Computed values

When Cd2Sn2S3Te (Pmmm) (at 3 GPa) is calculated with PBE, the longest distance from Te to its first shell of neighbours is 2.969 Å and the change in volume is -4.790 %. When Sn4Ge4Se7Te (Pm) (+3% uniaxial strain along [100]) is calculated with rVV10, the longest distance from Te to its first shell of neighbours is 3.495 Å and the mean transverse strain is -0.915 %. When MgMnTe2 (Cm) (+2.25% uniaxial strain along [001]) is calculated with PBEsol, the longest distance from Te to its first shell of neighbours is 2.821 Å and the mean transverse strain is -0.768 %. We ran PBE+D3(BJ) on InVTe4 (P2/m) (+0.75% biaxial strain in the (001) plane) and found that its longest distance from Te to its first shell of neighbours is 2.962 Å and its strain normal to the (001) plane is -0.558 %. When Au3TaS2Te2 (Cmm2) (-2.4% biaxial strain in the (010) plane) is calculated with r²SCAN, the longest distance from Te to its first shell of neighbours is 2.746 Å and the strain normal to the (010) plane is 1.587 %. When CdZn3STe3 (Pm) (-1% biaxial strain in the (001) plane) is calculated with PBE, the longest distance from Te to its first shell of neighbours is 2.858 Å and the strain normal to the (001) plane is 0.928 %. We ran rev-vdW-DF2 on Sn2SeTe (Amm2) (-1.5% biaxial strain in the (001) plane) and found that its longest distance from Te to its first shell of neighbours is 3.078 Å and its strain normal to the (001) plane is 0.315 %. We ran PBEsol on InGaSTe (Pmn2_1) (+1.5% uniaxial strain along [100]) and found that its longest distance from Te to its first shell of neighbours is 2.701 Å and its mean transverse strain is -0.594 %. We ran r²SCAN on Cd4SeTe3 (Cm) (-1.2% biaxial strain in the (100) plane) and found that its longest distance from Te to its first shell of neighbours is 2.842 Å and its strain normal to the (100) plane is 0.968 %. When antimony telluride (Sb2Te3) (Pnma) (-2.4% uniaxial strain along [001]) is calculated with PBE+D3(BJ), the longest distance from Te to its first shell of neighbours is 3.236 Å and the mean transverse strain is 1.048 %. When Cd3Se2Te (Cmc21) (-2.4% uniaxial strain along [100]) is calculated with PBEsol, the longest distance from Te to its first shell of neighbours is 2.803 Å and the mean transverse strain is 0.827 %. We ran r²SCAN on Cd3TeS2 (Cmc2_1) (+3.6% uniaxial strain along [100]) and found that its longest distance from Te to its first shell of neighbours is 2.845 Å and its mean transverse strain is -1.348 %. We ran PBE on FeTeS (P2_1/c) (+2% uniaxial strain along [010]) and found that its longest distance from Te to its first shell of neighbours is 2.747 Å and its mean transverse strain is -0.271 %. When Ge2Bi2Te5 (Cm) (-1% biaxial strain in the (100) plane) is calculated with PBE, the longest distance from Te to its first shell of neighbours is 3.452 Å and the strain normal to the (100) plane is 0.435 %. We ran PBEsol on CdMnTe2 (Pmmm) and found that its longest distance from Te to its first shell of neighbours is 2.936 Å. When In2TeS (Fmmm) (at 1 GPa) is calculated with PBEsol, the longest distance from Te to its first shell of neighbours is 2.807 Å and the change in volume is -4.169 %.